Calculated properties

compound & symmetry & case & functional & result \\
\hline
MgY2HfO6 & P21/c & (010) surface, 5.7 Å film & HSE06 & electron affinity 1.98 eV \\
Sr$_3$Au$_2$Ge$_2$ & C2/m & - & r2SCAN & lattice constant a 11.35 Å; lattice constant b 4.709 Å; lattice constant c 7.761 Å; density 6.825 g/cm³; mean distance to the nearest neighbour 2.865 Å; β of the conventional cell 109.8 ° \\
NbMo$_3$S$_4$Se$_4$ & P$\bar{6}$m2 & - & HSE06+D3(BJ) & elastic constant C33 86.97 GPa; elastic constant C44 26.54 GPa; Poisson's ratio (Hill average) 0.214 \\
MoSi2-type Ti$_2$Pd & I4/mmm & Ga dopant on a Pd site, 1 in 9 & r2SCAN+SOC & density of states within about 0.4 eV of the Fermi level 0.723 states/eV per atom \\
GaAlS$_3$ & P1 & neutral Al-site vacancy (4-fold site), 30-atom cell, from the pure elements & r2SCAN & defect formation energy 5.30 eV \\
NaO3Cl & P213 & (110) surface, 9.3 Å film & HSE06 & electron affinity 0.98 eV \\
Cu$_3$In (100) & I4/mmm & 9.5 Å film & r2SCAN & mean distance to the nearest neighbour 2.601 Å; distance between the film's outermost nuclei 8.097 Å; shortest distance between two atoms 2.498 Å \\
VRu & - & thin film exposing the (110) face, about 13 Å thick & r2SCAN & work function 4.68 eV \\